When SbTe₃ in P3̄m1, no. 164 is calculated with r²SCAN+rVV10, the cell volume per atom is 32.0 Å³ per atom.
When Al₂BGa₃La₆O₂₄Sc₄ in I4̄, no. 82 is calculated with HSE, the calculated minimum direct band gap is 4.64 eV, the calculated band gap with SOC is 4.61 eV, the density is 5.44 g/cm^3 and the E_hull (compound itself excluded from the hull) is 48 meV atom⁻¹.
We ran r²SCAN+U+rVV10 on FeO₅Re in P4/n, no. 85 and found that its bulk modulus is 39 GPa.
When CaO₃Sn₂ in Pnma, no. 62 is calculated with r²SCAN+rVV10 (on a learned potential's structures, which DFT didn't relax again where its forces were small, with any size correction from that potential's own relaxations) (remark: here with no correction for the supercell's size), the O vacancy migration barrier along the lowest-energy path is 0.61 eV.
We ran r²SCAN on the (331) surface of TaW3 in Fm-3m and found that its E_surf is 3.66 J/m2.
When As₂CaNi in Cmcm, no. 63 is calculated with r²SCAN, the shear modulus is 31 GPa and the E is 83 GPa.
When a neutral vacant Pt site (Va_Pt) in AlPt₈ in Cmmm, no. 65 is calculated with r²SCAN, the net magnetic moment of the vacancy supercell relative to the pristine supercell is 0.00 μ_B.
We ran r²SCAN on IMn₂Pd₇ in I4/mmm, no. 139 and found that its magnetization M is 0.01 Bohr magnetons per atom.
We ran HSE on orthorhombic Cu₈S₆Si and found that its valence band complexity factor N_v*K* from HSE06 is 1.0, its smallest principal hole effective mass (HSE06) is 1.02 mₑ, its largest principal hole effective mass (HSE06) is 2.56 mₑ, its minimum vertical separation between the two highest valence bands near the VBM (HSE06) is 0.11 eV, its assured valence-band Fermi surface complexity factor N_v*K* from HSE06 is 1.0 and its assured hole density-of-states effective mass (HSE06) is 1.42 mₑ.
When the (101̄0) facet of Fe₂Ga₃ in P3̄m1, no. 164 is calculated with r²SCAN, the E_surf is 1.45 J/m2.
When N₁₆Sc₇Ta₈ in P3̄m1, no. 164 is calculated with r²SCAN, the magnetization M is 0.00 Bohr magnetons per atom.
When beta-Sr2SiO4 in P21/c is calculated with HSE, the calculated band-gap energy is 6.34 eV.
We ran HSE on pyrite-type F₂Pd and found that its calculated minimum direct band gap is 3.14 eV, its calculated band gap with SOC is 2.99 eV, its density is 6.24 g/cm^3 and its E_hull (compound itself excluded from the hull) is 22 meV atom⁻¹. As measured, F2Pd (phase not stated) has a density of 5.8 g/cm³ (293 K).
When zinc-blende GaAs in F-43m is calculated with r²SCAN, the E_f is -0.45 eV/atom. When it is measured, the formation enthalpy is -71 kJ/mol, or -0.368 eV/atom (298 K).
We ran r²SCAN on the (210) facet of Li₄Mg₄Yb in I4/mmm, no. 139 and found that its work function φ is 3.02 eV.
When CdCeF₆ in R3̄, no. 148 is calculated with r²SCAN, the electronic part of the relative permittivity at the r²SCAN level is 2.28.
When MgO₇S₂ in P1, no. 1 is calculated with DD-RSH-CAM, the calculated band-gap energy is 11.14 eV.
When Ge₂SSe in Pmc2₁, no. 26 is calculated with r²SCAN, the E_f is -0.22 eV/atom.
When Ba10CuB5N12 in C2/m is calculated with r²SCAN, the electronic part of the relative permittivity at the r²SCAN level is 5.12.
We ran r²SCAN on the (100) facet of Ag₅Cu₂I₈ in P4̄2m, no. 111 and found that its work function φ is 6.01 eV.
We ran r²SCAN+rVV10 on ClKO₂Te₂Th₂ in P4/nmm, no. 129 and found that its density is 6.92 g/cm^3, its E_hull (compound itself excluded from the hull) is 43 meV atom⁻¹ and its cohesive energy E_c is 5.90 eV/atom.
We ran r²SCAN on AlBiO₆Te in P312, no. 149 and found that its density is 6.81 g/cm^3, its E_hull (compound itself excluded from the hull) is -12 meV atom⁻¹ and its cohesive energy E_c is 4.63 eV/atom.
We ran r²SCAN+rVV10 on the (01-16) surface of PdAlTe2 in P-3m1 and found that its work function φ is 4.66 eV.
When Ba₁₆Hf₈S₃₅ in C2, no. 5 is calculated with r²SCAN+rVV10, the magnetization M is 0.00 Bohr magnetons per atom.